Calculated properties

Sc2Se2Te (R-3m, no. 166); LDA; c13: 14.35 GPa; c33: 45.23 GPa; c44: 9.47 GPa; polycrystalline Poisson's ratio ν (Hill average): 0.269
SnMg2SiP4 (I-4, no. 82); rVV10; c13: 51.47 GPa; c33: 81.26 GPa; c44: 43.20 GPa; polycrystalline Poisson's ratio ν (Hill average): 0.291; polycrystalline longitudinal elastic wave velocity v_l: 6.069 km/s; transverse sound velocity v_t of the polycrystalline aggregate: 3.294 km/s
CdSrAsI (R-3m, no. 166); rVV10; c13: 14.30 GPa; c33: 36.06 GPa; c44: 9.66 GPa; polycrystalline Poisson's ratio ν (Hill average): 0.280
Pb6STe5 (P-3m1, no. 164); PBEsol; c13: 36.51 GPa; c33: 66.27 GPa; c44: 45.84 GPa; polycrystalline Poisson's ratio ν (Hill average): 0.255; polycrystalline longitudinal elastic wave velocity v_l: 3.177 km/s; transverse sound velocity v_t of the polycrystalline aggregate: 1.823 km/s
SnSi5C6 (P-4m2, no. 115); GFN1-xTB (tight binding); c13: 135.1 GPa; c33: 302.8 GPa; c44: 147.0 GPa; polycrystalline Poisson's ratio ν (Hill average): 0.243; Vickers hardness H_V from an empirical formula: 18.52 GPa; polycrystalline longitudinal elastic wave velocity v_l: 9.555 km/s
Pd5Mn (P-62m, no. 189); PBEsol (remark: not the ground state); c13: 132.7 GPa; c33: 293.1 GPa; c44: 49.37 GPa; maximum atom-resolved spin moment: 3.956 μB; polycrystalline Poisson's ratio ν (Hill average): 0.370; polycrystalline longitudinal elastic wave velocity v_l: 4.759 km/s
IrCr7 (I4/mmm, no. 139); PBEsol (remark: doubtful); c13: 165.2 GPa; c33: 383.7 GPa; c44: 119.9 GPa; maximum atom-resolved spin moment: 0.596 μB; polycrystalline Poisson's ratio ν (Hill average): 0.287; polycrystalline longitudinal elastic wave velocity v_l: 6.476 km/s
Mg2ZnCdTe4 (I-4); PBEsol; c13: 34.55 GPa; c33: 52.16 GPa; c44: 19.92 GPa; polycrystalline Poisson's ratio ν (Hill average): 0.341; polycrystalline longitudinal elastic wave velocity v_l: 3.538 km/s; transverse sound velocity v_t of the polycrystalline aggregate: 1.737 km/s